DFT (PBEsol) gives the band of the symmetric C-H stretch of CH3 bonded to O (3 modes per cell) at the reacting site after the step N-H* + Hf(OMe)4 → N-Hf(OMe)3* + MeOH on NH$_2$/NH-terminated β-Si$_3$N$_4$(0001) (6.0 NH$_2$ nm⁻², 6.0 NH nm⁻²) (1.5 nm² supercell) (remark: such values missed their lab check in r2SCAN+rVV10; the product may have lower forms) an intensity-weighted band center in the harmonic approximation of 2853 cm-1.

r2SCAN-D4/SMD//B3LYP-D4 predicts that aqueous Si-N bond rupture in the Si(NHSiH$_3$)(OSiH$_3$)(OH)-NHSiH$_3$ cluster model of Si oxynitride with OH⁻ as the etching species (with 3 extra explicit water molecules and 1 M etchant, via an associative route) (remark: this method missed its lab check) has a Gibbs free energy of the reactant complex relative to the separated reactants at 25 °C of -4.3 kJ/mol, a ΔG$_{TS1}$ relative to the sum of the isolated reactants (Si–O bond making, T = 25 °C) of 35.3 kJ/mol, a Gibbs free energy at 25 °C of adduct intermediate Int1 referenced to the infinitely separated reactants of 2.7 kJ/mol, a Gibbs free energy of the second transition state (H transfer) relative to the separated reactants at 25 °C of 27.2 kJ/mol, a ΔG(separated reactants → adduct Int2) at 25 °C of 24.4 kJ/mol and a free energy of the product complex with respect to the isolated reactants at 25 °C of -46.1 kJ/mol.